DFT results

Calculations on a Nb-on-Hf substitution (NbHf) in Al₅Cr₂Hf (space group C2/m) (on 1 of 4 sublattice sites) with PBEsol+DMFT yield a largest local d moment surviving at long times in the paramagnet of 3.042 μ_B and an instantaneous d-shell moment (maximum over sites) of 3.404 μ_B.
With PBEsol, we obtain for an Al-on-Co substitution (AlCo) in Pd₃CoSi₄ (space group Pm) (on 1 of 4 sublattice sites) an electronic DOS in a window of about ±0.4 eV centered on the Fermi energy of 0.297 states/eV per atom.
Calculations on a Bi-on-As substitution (BiAs) in InAg₂AsTe₄ (space group I4̄) (on 1 of 4 sublattice sites) with PET-OMat-S (machine-learned potential) yield a substitution energy of -0.53 eV.
Calculations on Sn₂Pd₄YMg (space group R3̄m) with SG4 yield an electronic DOS in a window of about ±0.2 eV centered on the Fermi energy of 0.418 states/eV per atom.
Calculations on Ga₆Au₆Ni₂Co (space group R3) with vdW-DF-cx (remark: doubtful: it includes the strain energy of another functional's geometry) yield a formation energy per atom of -0.07 eV per atom.
Calculations on the La₃PSe₂(0 1 0) surface (space group C2/m) (d_slab = 19.1 Å) with r2SCAN+SOC yield a calculated energy gap of 0.00 eV.
Calculations on In substituting for Si (site 1 of 2) in TiMo2Si2C5 (space group P3m1) (1 in 8) with HSE06 yield an electronic DOS in a window of about ±0.4 eV centered on the Fermi energy of 0.340 states/eV per atom.
With HSE06, we obtain for Ga₂S₃ (space group Cm) a calculated energy gap of 2.60 eV. In the lab, Ga2S3 (Cc) shows a band gap of 3.2 eV.